Computed values

[r2SCAN+rVV10//rev-vdW-DF2] Al(CH3CH(CH2)CH3)2(Me-amd) adsorbed on Al-terminated θ-CuAl2(001), Me-amd: N,N'-dimethylacetamidinate (remark: the same calculation in rev-vdW-DF2 missed its lab check): adsorption energy, with more negative values meaning stronger binding = -2.11 eV, formation energy w.r.t. Al(s) + CH4(g) + NH3(g) + H2(g) = 7.53 eV
[HSE06-D3//r2SCAN+rVV10] EtI adsorbed on amorphous SiO2 with 4.1 OH per nm², molecular adsorption, coverage 0.69 nm⁻² (remark: the same calculation in r2SCAN+rVV10 missed its lab check; one small patch, and a learned potential made the glass; the surface is metastable, as it has a lower form): Ead (negative values indicate attraction to the surface) = -0.89 eV
[r2SCAN+rVV10//rev-vdW-DF2] F* on Ru(0001) with 7.9 pre-adsorbed O* per nm², 1.02 nm² surface supercell (remark: the same calculation in rev-vdW-DF2 missed its lab check on clean surfaces): adsorption energy, with more negative values meaning stronger binding = -3.64 eV, shift in adsorption energy vs. the clean surface (positive if weaker) = 0.58 eV
[rev-vdW-DF2] CH3CHCH2 on Co(0001) (remark: this method missed its lab check): adsorption energy, with more negative values meaning stronger binding = -1.15 eV, E_f (vs. CH4(g), H2(g)) = 1.68 eV
[HSE06-D3//r2SCAN+rVV10] CO on clean α-MoO3(010), molecular adsorption, coverage 0.77 nm⁻² (remark: electrons probably enter the slab's conduction band, so it's sensitive to the cell and method; at best metastable, as a reacted form is lower in r2SCAN+rVV10; a bond of the surface opens): Ead (negative values indicate attraction to the surface) = -0.12 eV
[r2SCAN+rVV10] H2O on clean anatase TiO2(101), molecular adsorption, coverage 0.86 nm⁻²: Ead (negative values indicate attraction to the surface) = -1.04 eV
[r2SCAN+rVV10] BuSH adsorbed on fluorinated monoclinic HfO2(-111), with 18.3 F per nm², molecular adsorption, coverage 0.76 nm⁻² (remark: not checked against measurements; the surface is metastable, as it has a lower form; a bond of the surface opens): Ead (negative values indicate attraction to the surface) = -1.04 eV
[rev-vdW-DF2] SiHCl3 on the bare CoSi2(111) surface, terminated by a complete Si-Co-Si trilayer, molecular adsorption, coverage 0.91 nm⁻² (remark: not checked against measurements; at best metastable, as a reacted form is lower in r2SCAN+rVV10): Ead (negative values indicate attraction to the surface) = -0.37 eV
[optB88-vdW//rev-vdW-DF2] SiCl2 adsorbed on Rh(111) with an Si precoverage of 15.9 nm⁻², 1.01 nm² surface supercell (remark: the same calculation in rev-vdW-DF2 missed its lab check on clean surfaces): adsorption energy, with more negative values meaning stronger binding = -1.71 eV, shift in adsorption energy vs. the clean surface (positive if weaker) = 1.64 eV
[RPA@PBEsol//r2SCAN+rVV10] ZnEt2 adsorbed on Si0.5Ge0.5(100)-(2×1), with one H on each dimer atom, molecular adsorption, coverage 0.82 nm⁻² (remark: not checked against measurements; one random arrangement of the alloy; at best metastable, as a reacted form is lower in r2SCAN+rVV10): Ead (negative values indicate attraction to the surface) = -0.38 eV
[r2SCAN+rVV10] fluorine atom adsorbed on the clean (110) facet of InP, 0.68/nm² coverage (remark: this method missed its lab check): Ead (negative values indicate attraction to the surface) = -3.37 eV, adsorption energy referenced to half a gas-phase F2 molecule = -2.51 eV
[r2SCAN+rVV10] benzotriazole adsorbed on bare Si(100), with buckled dimers (p(2×2)), molecular adsorption, coverage 0.85 nm⁻² (remark: this method missed its lab check): Ead (negative values indicate attraction to the surface) = -2.22 eV
[rev-vdW-DF2//r2SCAN+rVV10] Me2AlCl on bare Cu2O(111), molecular adsorption, coverage 0.81 nm⁻² (remark: not checked against measurements; counts from the monomer, though the vapour can be largely dimers; the surface is metastable, as it has a lower form; at best metastable, as a reacted form is lower in r2SCAN+rVV10): Ead (negative values indicate attraction to the surface) = -2.51 eV
[r2SCAN+rVV10//rev-vdW-DF2] CHCCCH on Mo(321) (remark: the same calculation in rev-vdW-DF2 missed its lab check): adsorption energy, with more negative values meaning stronger binding = -6.17 eV, E_f (vs. CH4(g), H2(g)) = 3.56 eV
[RPBE//rev-vdW-DF2] NH3 adsorbed on Al/Co-terminated CoAl(110) (remark: the same calculation in rev-vdW-DF2 missed its lab check): adsorption energy, with more negative values meaning stronger binding = -0.49 eV
[HSE06-D3//r2SCAN+rVV10] CoCp(CO)2 adsorbed on hydroxylated rutile SnO2(110), with 4.7 terminal OH and 4.7 bridging OH per nm², molecular adsorption, coverage 0.78 nm⁻² (remark: not checked against measurements; the gap nearly closes, so it's sensitive to the cell and method; depends on the slab's thickness): Ead (negative values indicate attraction to the surface) = -0.67 eV
[optB88-vdW//rev-vdW-DF2] HCOOH on Ir(111) (remark: the same calculation in rev-vdW-DF2 missed its lab check): adsorption energy, with more negative values meaning stronger binding = -0.75 eV, formation energy (gas-phase references: H2O, CH4, H2) = 1.15 eV
[r2SCAN+rVV10] SiMe3(NMe2) adsorbed on Ge(100)-(2×1), with one Cl on each dimer atom, molecular adsorption, coverage 0.78 nm⁻² (remark: not checked against measurements): Ead (negative values indicate attraction to the surface) = -0.50 eV
[RPBE-D3//r2SCAN+rVV10] Hf(NMe2)4 adsorbed on bare β-Si3N4(0001), molecular adsorption, coverage 0.67 nm⁻² (remark: not checked against measurements; partly dissociated, with a bond stretched by over 18%; the surface is metastable, as it has a lower form): Ead (negative values indicate attraction to the surface) = -7.41 eV
[HSE06-D3//r2SCAN+rVV10] benzotriazole adsorbed on hydroxylated α-Al2O3(0001), with 15.3 bridging OH per nm², molecular adsorption, coverage 0.73 nm⁻² (remark: not checked against measurements): Ead (negative values indicate attraction to the surface) = -1.08 eV
[RPBE-D3//r2SCAN+rVV10] Ti(OiPr)4 adsorbed on bare bixbyite Y2O3(111), molecular adsorption, coverage 0.52 nm⁻² (remark: not checked against measurements): Ead (negative values indicate attraction to the surface) = -3.02 eV
[RPBE//rev-vdW-DF2] atomic I surface species on the Al-terminated (110) face of Al3Ti (remark: the same calculation in rev-vdW-DF2 missed its lab check): adsorption energy, with more negative values meaning stronger binding = -2.30 eV, E_f (vs. HI(g), H2(g)) = -1.27 eV
[r2SCAN+rVV10//rev-vdW-DF2] ring fragment cyclo[C(CH2CH3)(SiCl3)CHCHCHCH] adsorbed on the Si-terminated NiSi2(111) facet (remark: the same calculation in rev-vdW-DF2 missed its lab check): adsorption energy, with more negative values meaning stronger binding = -1.07 eV, formation energy referenced to gas-phase CH4, SiH4, HCl and H2 = 4.40 eV
[r2SCAN+rVV10] CoCp(CO)2 adsorbed on bare monoclinic ZrO2(-111), molecular adsorption, coverage 0.75 nm⁻² (remark: not checked against measurements): Ead (negative values indicate attraction to the surface) = -1.53 eV
[HSE06-D3//r2SCAN+rVV10] EtSH adsorbed on GaN(0001), with NH2 on three in four of the top Ga atoms and NH3 on the rest, coverage 0.95 per nm², intact (remark: not checked against measurements; the slab has an unscreened polarization field): Ead (negative values indicate attraction to the surface) = -0.42 eV
[ωB97M-V//r2SCAN+rVV10] HBr on AlN(0001) with 75% of top Al sites capped by NH2 and 25% by NH3, molecular adsorption, coverage 1.00 nm⁻² (remark: not checked against measurements; the slab has an unscreened polarization field; at best metastable, as a reacted form is lower in r2SCAN+rVV10): Ead (negative values indicate attraction to the surface) = -0.21 eV
[r2SCAN+rVV10//rev-vdW-DF2] HCN adsorbed on Sc/Si-terminated ScSi(010) (axes c < a < b) (remark: the same calculation in rev-vdW-DF2 missed its lab check): adsorption energy, with more negative values meaning stronger binding = -1.89 eV, formation energy (gas-phase references: CH4, NH3, H2) = 1.70 eV
[rev-vdW-DF2] HNEt2 adsorbed on bare NiAl(110), molecular adsorption, coverage 1.08 nm⁻² (remark: the same calculation in r2SCAN+rVV10 missed its lab check): Ead (negative values indicate attraction to the surface) = -1.13 eV
[RPBE//rev-vdW-DF2] Si2H6 on Cu(111) (remark: the same calculation in rev-vdW-DF2 missed its lab check; an adsorbate has partly split): adsorption energy, with more negative values meaning stronger binding = 0.05 eV, E_f (vs. SiH4(g), H2(g)) = 0.17 eV
[r2SCAN+rVV10 in VASP] adsorbed H2 on the distorted bare c-TaN(100) surface, molecular adsorption, coverage 0.65 nm⁻² (remark: this method missed its lab check; the thin slab distorts; the surface is metastable, as it has a lower form): Ead (negative values indicate attraction to the surface) = -0.17 eV
[optB88-vdW//rev-vdW-DF2] MoCl5 adsorbed on the silicon-terminated (112) face of tetragonal MoSi2 already covered with 19.4 molybdenum atoms per square nanometer, 1.24 nm² surface supercell (remark: the same calculation in rev-vdW-DF2 missed its lab check on clean surfaces; the surface itself rearranges; the layer rearranges into a lower form than its reference; an adsorbed state may be short-lived; it may split as it lands): adsorption energy, with more negative values meaning stronger binding = -8.31 eV
[HSE06-D3//r2SCAN+rVV10] SiHCl3 adsorption complex on OH-covered amorphous InGaZnO4, with 6.9 OH groups/nm², molecular adsorption, coverage 0.86 nm⁻² (remark: not checked against measurements; one small patch, and a learned potential made the glass; the surface is metastable, as it has a lower form; at best metastable, as a reacted form is lower in r2SCAN+rVV10; a bond of the surface opens): Ead (negative values indicate attraction to the surface) = -1.43 eV